Calculated properties

1. NaIn2Bi in P4/mmm: r2SCAN meta-GGA E_form -0.17 eV/atom